α-cristobalite SiO2(101) surface with 4.9 Si-H groups per nm², reaction Si-H* + Hf(NEtMe)4 → Si-Hf(NEtMe)3* + HNEtMe (Hf(NEtMe)4 = tetrakis(ethylmethylamido)hafnium), 1.63 nm² supercell
functional: r2SCAN+rVV10
d_TS(H–N) of the bond formed in the reaction: 1.21 Å
d_TS(Hf–Si) of the bond formed in the reaction: 3.98 Å
d_TS(Si–H) of the bond cleaved in the reaction: 2.03 Å
lower bound on ν_imag of the transition state: 398 1/cm